Calculated properties

We ran HSE06@PBE on Ga2 S1 Se1 [P3m1] (-3% (0001) biaxial strain) and found that its calculated minimum direct energy gap is 2.667 eV.

When the cesium cobalt bromide Cs3CoBr5 [I4/mcm] (opposite spins on successive (101) layers) is calculated with rSCAN, the calculated band gap Eg is 1.96 eV.

When SiGe [Pmma] (-2% biaxial strain in the (100) plane) is calculated with rSCAN, the energy relative to the unstrained structure is 11.05 meV/atom and the half-trace of the in-plane stress tensor (compression negative) is -4.203 GPa.

We ran LDA on rock-salt GeC [Fm-3m] (-3% biaxial strain in the (001) plane) and found that its volume per atom is 9.9 A^3/atom.

We ran PBEsol on Pb2RuTaO6 [Pmm2] and found that its average DOS within approximately ±0.2 eV of the Fermi level is 0.297 states/eV per atom, its spin polarization near the Fermi level is -42.57 % and its highest spin magnetic moment among all atomic sites is 0.714 μB.

We ran PBEsol on the hafnium titanium nitride Hf2TiN3 [C2/m] (under uniaxial strain of -2% in the [001] direction) and found that its volume per atom is 10.6 A^3/atom.

We ran r²SCAN on barium iron tantalate (Ba2FeTaO6) [P4/mmm] (uniaxial strain ∥ [110]: -4.5%, transverse dimensions constant) (remark: not the ground state) and found that its total magnetic moment per atom is 0.46 μB per atom.

When C1 Si4 Sn1 [Cm] is calculated with MACE-MPA-0 (machine-learned potential), the volume per atom is 19.8 A^3/atom.

We ran SevenNet-l3i5 (machine-learned potential) on the copper indium fluoride CuInF4 [Cmmm] and found that its lowest zone-center optical phonon frequency (negative if imaginary) is 45.78 1/cm.

When tungsten diboride (WB2) [R-3m] is calculated with r²SCAN, the average DOS within approximately ±0.2 eV of the Fermi level is 0.281 states/eV per atom.

We ran PBEsol on InGaAl2N4 [Pm] (-0.75% uniaxial strain along [100]) and found that its first-shell N bond distance (max.) is 2.151 Å and its mean lateral strain ε_lat is 0.175 %.

We ran HSE03 on Al1 As6 B5 [P-62m] and found that its calculated band gap Eg is 0.73 eV.

When the neodymium aluminum gallium oxide Nd2AlGaO6 [R-3] is calculated with PW91, the average DOS within approximately ±0.2 eV of the Fermi level is 3.073 states/eV per atom, the spin polarization near the Fermi level is 100 % and the highest spin magnetic moment among all atomic sites is 3.003 μB.

We ran revPBE+D3(BJ) on the cesium mercury bismuth chloride Cs2HgBiCl6 [P4/mmm] (remark: doubtful: it includes the strain energy of another functional's geometry) and found that its heat of formation is -1.41 eV atom⁻¹.

When Mo2Ir [Fm-3m] (at 3 GPa) is calculated with r²SCAN, the average DOS within approximately ±0.2 eV of the Fermi level is 0.860 states/eV per atom and the Fermi velocity averaged over the Fermi surface is 3.992 10⁵ m/s.

We ran PBEsol on the Pd-Hg-Ag compound Pd2HgAg [C2/m] and found that its DOS at the Fermi level is 0.446 states/eV per atom.